## V_As close to the interface of Al$_2$O$_3$ and As-terminated GaAs(001), 6.5 Å into the GaAs from interface 1, the upper As-terminated (001) face of GaAs against Al2O3, at a site bonded to 4 Ga
HISS results
remark: one site in one model; a metastable level in HSE06; not converged with the cell's size; the same calculation in HSE06 missed its lab check
defect transition level (0/-1) above E$_V$ of GaAs: 0.93 eV